crystal	system	functional	remark	BE of occupied level 7 (levels counted from the highest, degeneracies grouped) [eV]	BE of occupied level 8 (levels counted from the highest, degeneracies grouped) [eV]	BE of occupied level 9 (levels counted from the highest, degeneracies grouped) [eV]	BE of occupied level 10 (levels counted from the highest, degeneracies grouped) [eV]	BE of occupied level 11 (levels counted from the highest, degeneracies grouped) [eV]	BE of occupied level 12 (levels counted from the highest, degeneracies grouped) [eV]
gaseous CuCp(thf)	name: (cyclopentadienyl)(tetrahydrofuran)copper	G0W0@ωB97X-D3(BJ)//ωB97X-D3(BJ)	not checked against measurements	12.4	12.8	12.9	13.2	13.5	14.8
gaseous Zr(NH2)2(NMe2)	name: diamido(dimethylamido)zirconium	G0W0@ωB97X-D3(BJ)//ωB97X-D3(BJ)	not checked against measurements	12.7	13.1	13.9	15.1	15.4	15.7
gaseous GaF(OH)	name: fluoro(hydroxo)gallium	G0W0@ωB97X-D3(BJ)//ωB97X-D3(BJ)	not checked against measurements	15.6	17.4	27.5	30.3	31.3	35.2
gaseous SiBr(OMe)2	name: bromodimethoxosilicon	G0W0@ωB97X-D3(BJ)//ωB97X-D3(BJ)	not checked against measurements	12.4	12.8	13.9	14.3	15.4	16.1